GaSe grown at 900 °C (anion share 1) with Cd at a doping level of 10^18.3 cm⁻³ by HSE06 defect energies in mass-action equilibrium -> log₁₀(p/cm⁻³) 16.53, log₁₀ of the concentration of compensating charges in cm⁻³ 16.38
CuI:Li (20% CuBr, [Li] = 10^16.35 cm⁻³, growth temperature 225 °C, anion share 0.74) by VASP (PBEsol with hybrid band edges) -> log₁₀(p/cm⁻³) 18.43, acceptor ionisation energy 0.167 eV, log₁₀ of the concentration of compensating charges in cm⁻³ 17.24
BP grown at 1100 °C (anion share 0.5) with Be at a doping level of 10^18.25 cm⁻³ by our DFT code (r²SCAN) -> log₁₀(p/cm⁻³) 18.04, acceptor ionisation energy 0.0727 eV, chemical potential excess over saturation -0.360 eV
GaAs grown at 900 °C (anion share 0) with Zn at a doping level of 10^18.8 cm⁻³ by VASP (PBEsol) -> log₁₀(p/cm⁻³) 18.80, acceptor ionisation energy 0.0212 eV, log₁₀ of the concentration of compensating charges in cm⁻³ 13.41, chemical potential excess over saturation -0.618 eV
InAs–GaAs alloy (47% GaAs) doped with Cd to 10^18.55 cm⁻³, grown at 800 °C, anion share 0.2 and a hydrogen partial pressure of 10^−1 bar, with a post-growth anneal at 400 °C by VASP (PBEsol) -> log₁₀(p/cm⁻³) 18.61, acceptor ionisation energy 0.0203 eV, log₁₀ of the concentration of compensating charges in cm⁻³ 13.24, chemical potential excess over saturation -0.386 eV
InAs–GaAs alloy (47% GaAs) doped with Be to 10^19.2 cm⁻³, grown at 500 °C, anion share 0.8 and a hydrogen partial pressure of 10^−1 bar, with a post-growth anneal at 400 °C by HSE (33% exact exchange) defect energies with PBEsol corrections in mass action -> log₁₀(p/cm⁻³) 19.20, log₁₀ of the concentration of compensating charges in cm⁻³ 16.56
4H-SiC crystal grown in hydrogen (10^−1 bar, 1700 °C, anion share 1) with Al incorporated at 10^20.08 cm⁻³ by VASP (PBEsol with hybrid band edges) (remark: hydrogen from H2 or its compound with the anion, whichever gives it the lower chemical potential) -> log₁₀(p/cm⁻³) 17.52, log₁₀ of the concentration of compensating charges in cm⁻³ 18, chemical potential excess over saturation 0.277 eV
GaAs–GaP alloy (50% GaP) doped with Mg to 10^18.9 cm⁻³, grown at 1000 °C, anion share 0.8 and a hydrogen partial pressure of 10^−2 bar, with a post-growth anneal at 500 °C by VASP (PBEsol) -> log₁₀(p/cm⁻³) 18.90, log10 of the solid solubility limit in atoms/cm³ 19.71, chemical potential excess over saturation -0.294 eV
WS2 with 5% MoS2, doped with 10^20.6 cm⁻³ Nb, grown at 900 °C with anion share 1 by VASP (PBEsol with hybrid band edges) -> log₁₀(p/cm⁻³) 20.60, chemical potential excess over saturation 0.231 eV
gallium-doped germanium grown at 900 °C with a dopant concentration of 10^20.58 cm⁻³ by HSE (25% exact exchange in Si, 33% in Ge) defect energies with mass action -> log₁₀(p/cm⁻³) 20.58, log10 of the solid solubility limit in atoms/cm³ 20.72
ZnTe doped to 10^17.5 atoms/cm³ with phosphorus and to 10^17.5 atoms/cm³ with sulfur (grown at 1000 °C, anion share 0.2) by VASP (PBEsol) -> log₁₀(p/cm⁻³) 18.46, acceptor ionisation energy 0.0447 eV, log₁₀ of the concentration of compensating charges in cm⁻³ 14.44, chemical potential excess over saturation -0.825 eV
CdTe doped to 10^18 atoms/cm³ with copper and to 10^19 atoms/cm³ with sulfur (grown at 400 °C, anion share 1) by our DFT code (r²SCAN) -> log₁₀(p/cm⁻³) 17.53, chemical potential excess over saturation -0.329 eV
SnS grown at 700 °C (anion share 1) with Na at a doping level of 10^19.95 cm⁻³ by HSE (33% exact exchange) defect energies in mass action -> log₁₀(p/cm⁻³) 20.01, log₁₀ of the concentration of compensating charges in cm⁻³ 16.61, chemical potential excess over saturation -0.112 eV
CuI, doped with 10^15.1 cm⁻³ Se, grown at 200 °C with anion share 1 by VASP (PBEsol with hybrid band edges) -> log₁₀(p/cm⁻³) 19.03, acceptor ionisation energy 0.375 eV, log₁₀ of the concentration of compensating charges in cm⁻³ 16.11, log10 of the solid solubility limit in atoms/cm³ 15.10, chemical potential excess over saturation -0.000220 eV
SnSe grown in a hydrogen ambient (10^0 bar, 550 °C, anion share 1) with Na at a doping level of 10^19.6 cm⁻³ by our DFT code (r²SCAN) -> log₁₀(p/cm⁻³) 20.16, log₁₀ of the concentration of compensating charges in cm⁻³ 14.66, chemical potential excess over saturation -0.235 eV
GaSb doped to 10^19.9 cm⁻³ with zinc, grown at 700 °C in 10^−1 bar of hydrogen with the anion chemical potential a fraction 1 of the way from the anion-poor to the anion-rich limit, and subsequently annealed at 400 °C by VASP (PBEsol with hybrid band edges) -> log₁₀(p/cm⁻³) 19.90, acceptor ionisation energy 0.0107 eV, log10 of the solid solubility limit in atoms/cm³ 20.52, chemical potential excess over saturation -0.361 eV